DFT results

PBEsol run on Pt2Si3 (P63/mmc) finished: density of states within about 0.4 eV of the Fermi energy = 0.278 states/eV per atom
PBEsol run on ordered ScTe0.5S0.5 (No. 160), V_Te^{0} center, periodic cell with 28 atoms (remark: doubtful: the average over energy may be far from the value at the Fermi level itself, and can even change the other way) finished: density of states within about 0.4 eV of the Fermi energy = 0.470 states/eV per atom
HSE06 run on trigonal gadolinium trihydride, V_H^{0} center (9-fold site), periodic cell with 24 atoms finished: density of states within about 0.4 eV of the Fermi energy = 0.028 states/eV per atom, total magnetic moment per cell = 43 Bohr magnetons, largest single-site spin moment (m_max) = 6.958 Bohr magnetons
r²SCAN run on ordered HfZr1.5Ti0.5In (No. 69) finished: density of states within about 0.4 eV of the Fermi energy = 0.931 states/eV per atom, ΔE_mix vs. P4/mmm HfTi2In and P4/mmm HfZr2In = 14.85 meV per atom